First-principles data

formula, space group, system, theory, remark, result
MgCdB4, Pmmm, -, WC, doubtful: it includes the strain energy of another functional's geometry, energy of mixing from MgB2 and CdB2 in the P6/mmm structure -1.131 meV/atom
intermetallic W5Mo7, C2/m, "(1 0 0)-oriented surface, 20.0 Å thick", DFT-HSE06, -, density of states within about 0.2 eV of the Fermi level 0.456 states/eV per atom
Zr2TiN2, C2/m, -, DFT-r2SCAN, -, volume 13.5 Å³/atom
Ni2AuZn, P4/mmm, -, OFR2, -, density of states within about 0.4 eV of the Fermi level 0.910 states/eV per atom; spin polarisation near the Fermi level -36.63 %; largest spin moment on one atom 0.312 μB
Zr2SeTe3, P-3m1, "atomically thin sheet, 3L", r2SCAN+SOC, -, density of states within about 0.2 eV of the Fermi level 0.154 states/eV per atom
magnesium gold indium germanide (Mg3Au2InGe3), Cm, -, DFT-PBEsol, doubtful: the cell and its end members may not have kept one structure, energy of mixing from Mg3Au2Ge4 and Mg3Au2In4 in the C2/m structure 1.608 meV/atom
intermetallic Au4Sn3, I-43d, "point defect Bi(Sn), 1-in-12 replacement", DFT-PBEsol, -, substitution energy 0.26 eV
gallium telluride (Ga7Te10), R32, -, DFT-HSE06, -, theoretical widest gap near the Fermi level 1.648 eV; theoretical gap between filled and empty levels 1.648 eV
intermetallic Sc3Zn2In, P4/mmm, "(1 1 0)-oriented surface, 11.7 Å thick", DFT-r2SCAN, -, surface energy 1.32 J/m2
barium lead tantalum oxide (BaPbTa2O6), P4/mmm, -, BEEF-vdW, -, density of states within about 0.4 eV of the Fermi level 0.354 states/eV per atom
tin germanide (SnGe), P-4m2, "point defect As(Ge) (next to 2 Ge and 2 Sn), 1-in-16 replacement", DFT-r2SCAN, doubtful, substitution energy 0.11 eV
Cs2AgAuCl2Br4, I4/mmm, "(100) surface, 3.8 Å film", DFT-HSE06, -, mean distance to the nearest neighbour 2.662 Å; distance between the film's outermost nuclei 3.463 Å; shortest distance between two atoms 2.321 Å
sodium zirconium selenide (Na2ZrSe3), C2/m, "(0 1 0)-oriented surface, 17.9 Å thick", MACE-MPA-0+D3(BJ) (machine-learned potential), -, surface energy 0.89 J/m2
In4GaP2As3, P1, "point defect Sn(P) (next to 1 Ga and 3 In), 1-in-6 replacement", DFT-r2SCAN, -, lattice constant a 4.214 Å; lattice constant b 5.970 Å; lattice constant c 11.23 Å; mean distance from the doped site to its 4 nearest neighbours 2.703 Å; change in volume per atom 2.295 %
As4O2SeS3, Cm, -, SevenNet-0+D3(BJ) (machine-learned potential), doubtful: the cell and its end members may not have kept one structure, energy of mixing from As2OS2 and As2OSe2 in the C2/m structure 2.744 meV/atom
Cd4ZnSTe4, Cm, "neutral point defect Zn(Cd) (site 2 of 4), supercell size: 30 atoms", DFT-HSE06, -, theoretical widest gap near the Fermi level 1.471 eV; theoretical gap between filled and empty levels 1.471 eV
CrRh8, -, "(100) film, about 8 Å thick ({110} on the underlying cubic axes)", DFT-HSE06, -, theoretical band gap 0.00 eV
potassium arsenide (K2As3), Fmmm, "neutral point defect Va(K) (8-fold site), K-rich case, periodic cell with 30 atoms", DFT-HSE06, doubtful: it includes the strain energy of another functional's geometry, formation energy 1.89 eV
cadmium mercury sulfide (Cd2HgS3), Cmc21, "(1 0 0)-oriented surface, 18.6 Å thick", N12, -, theoretical smallest direct gap 1.192 eV
Sn2Te2Se, R-3m, -, optB86b-vdW, doubtful: it includes the strain energy of another functional's geometry, formation energy -0.29 eV/atom
intermetallic Ti2MoRh9, P4/mmm, "neutral point defect Va(Rh) (site 3 of 4), supercell size: 48 atoms", DFT-PBEsol, -, density of states within about 0.4 eV of the Fermi level 0.757 states/eV per atom
intermetallic YPdAu4, R3m, "point defect In(Au) (6-fold site), 1-in-16 replacement", DFT (LDA), -, density of states within about 0.4 eV of the Fermi level 0.427 states/eV per atom
rutile VO2, P42/mnm, -, MGGAC, -, density of states within about 0.4 eV of the Fermi level 0.405 states/eV per atom; spin polarisation near the Fermi level 99.81 %; largest spin moment on one atom 1.119 μB
intermetallic La3Rh2In3, P-62m, "(10-10)-oriented surface, 13.2 Å thick", DFT-HSE06, doubtful: it includes the strain energy of another functional's geometry, surface energy 0.96 J/m2